parallel-oriented AlS-on-PtS2 heterobilayer (GaSe-type AlS), AbC-AbbA, sites lettered from the bottom, anions in capitals, strained to a common lattice / DFT-LDA (remark: not checked against measurements) / valence band maximum with respect to the top-surface vacuum level -5.853 eV / conduction band edge Ec relative to the vacuum level on the upper side -4.405 eV
single quintuple layer of Ga2SSe2 in the α-In2Se3 type with Se-Ga-S-Ga-Se atomic sheets from the bottom, relaxed from a polar start, fourfold metal below and sixfold above / HSE06 on r2SCAN+rVV10 geometries (remark: not checked against measurements) / E_VBM(Γ) − E_vac (top side) -6.834 eV / conduction band edge at M with respect to the vacuum level above the slab -4.590 eV
bilayer of MoSiGeN4 (N-Si-N-Mo-N-Ge-N from the bottom) on WSi2N4 in AbBcBbA CaAbAaC stacking, sites lettered from the bottom, anions in capitals, strained to a common lattice / DFT-LDA (remark: not checked against measurements) / valence band maximum with respect to the top-surface vacuum level -5.952 eV / conduction band edge Ec relative to the vacuum level on the upper side -4.498 eV
GaS 4-layer slab, AbbA/BccB/CaaC/BccB stacking, sites lettered from the bottom, anions in capitals / HSE06 on r2SCAN+rVV10 geometries (remark: not checked against measurements) / E_VBM(Γ) − E_vac (top side) -6.268 eV / VBM weight on layer 1 from the bottom 13 % / VBM weight on layer 2 from the bottom 37 % / VBM weight on layer 3 from the bottom 37 % / VBM weight on layer 4 from the bottom 13 % / conduction band edge at M with respect to the vacuum level above the slab -3.707 eV
1L-HfSe2 on polar 1L-In2Te3 (α-In2Se3 type), 2×2 on √3×√3 cells, rotated by 30°, the polar layer strained to fit, the polar layer's dipole towards HfSe2, which lies on its fourfold side / r2SCAN+rVV10 (remark: not checked against measurements; rough, as the gap is nearly or fully closed) / valence band maximum relative to the vacuum above (at 0.43 of the way from Γ to K in the supercell's folded zone) -5.003 eV / VBM weight on layer 1 from the bottom 100 % / VBM weight on layer 2 from the bottom 0.00 % / conduction band edge Ec at the supercell Γ point with respect to the vacuum above the slab -4.987 eV / projected weight of the lowest-energy conduction band state on layer 1 from the bottom 0.00 % / projected weight of the lowest-energy conduction band state on layer 2 from the bottom 100 %
heterostructure of monolayer HfSe2 on polar monolayer CuBiP2Se6, √3×√3 on 1×1 cells, rotated by 30°, the polar layer strained to fit, the polar layer's dipole towards HfSe2, which lies on its side with the Cu / rev-vdW-DF2 (remark: not checked against measurements) / valence band maximum with respect to the top-surface vacuum level -5.652 eV / conduction band edge Ec relative to the vacuum level on the upper side -5.183 eV
a 6-layer stack of WS2 in AbA BcB CaC BcB AbA BcB stacking, sites lettered from the bottom, anions in capitals / rev-vdW-DF2 (remark: not checked against measurements) / valence band maximum with respect to the top-surface vacuum level -5.329 eV / conduction band edge Ec relative to the vacuum level on the upper side -4.287 eV
a 5-layer stack of H-MoTe2 in AbA BcB AbA CaC AbA stacking, sites lettered from the bottom, anions in capitals / rev-vdW-DF2 (remark: not checked against measurements) / valence band maximum with respect to the top-surface vacuum level -4.973 eV / conduction band edge Ec relative to the vacuum level on the upper side -4.174 eV